| Compound | Space group | System | Method | Remark | Surface energy [J/m²] |
|---|---|---|---|---|---|
| lanthanum bismuth selenide La6BiSe5 | C2/m | (010) facet, 19.5 Å thin film | SOGGA | doubtful: it includes the strain energy of another functional's geometry | 0.98 |
| calcium zinc phosphide CaZn2P2 | P-3m1 | (10-11) facet, 9.2 Å thin film | vdW-DF2 | - | 0.90 |
| Zr8NO2 | P-3m1 | (10-10) surface, 5.8 Å film | r2SCAN+D3(BJ) | - | 1.83 |
| Ca2Ir2GaAl intermetallic | C2/c | (001) facet, 6.2 Å thin film | r²SCAN | - | 1.19 |